{"compound": "Hf1 N5 Nb4", "space_group": "No. 139", "system": "uniaxial [001] strain of +1.5%, laterally clamped", "method": "PBE", "average DOS within approximately ±0.2 eV of the Fermi level [states/eV per atom]": 0.367, "ΔE vs. the undeformed cell [meV/atom]": 3.609, "uniaxial stress σ (positive in tension) [GPa]": 7.297}
{"compound": "LaScBr4Cl2", "space_group": "Pm", "system": "-0.75% uniaxial strain along [001]", "method": "PW91", "remark": "doubtful: the cell may not be fully relaxed", "electron effective mass [mₑ]": 2.13}